r²SCAN run on HfGe [Cmcm, #63] finished: bulk modulus = 136 GPa
r²SCAN run on AlCo₁₄ [P4₂/mnm, #136], carbon interstitial finished: binding energy of a single interstitial C atom = -1.54 eV, volume change on inserting one C atom = 5.8 Å³, change in total magnetization of the cell upon insertion of one C atom = -1.74 μB
r²SCAN run on SmPd3Se4 [Pm-3n] (remark: 4f moments left out) finished: net magnetization = 0.00 μB/atom
r²SCAN run on (1 1 -1)-oriented AlGaCu₂Se₂S₂ surface [C2, #5] finished: surface energy σ = 0.48 J/m2
HSE run on CdHg₂Te₂S [Cmc2₁, #36] finished: theoretical bandgap energy = 0.66 eV
r²SCAN run on ThSr₂O₄ [Pbam, #55] finished: net magnetization = 0.00 μB/atom
r²SCAN+rVV10 run on (0 0 1)-oriented Zn₃K₂Se₄ surface [Ibam, #72] finished: valence band maximum below the vacuum level = 3.09 eV
HSE06 with spin-orbit coupling where it matters, over all directions run on chromatite (calcium chromate) finished: CBM effective mass = 1.38 m_e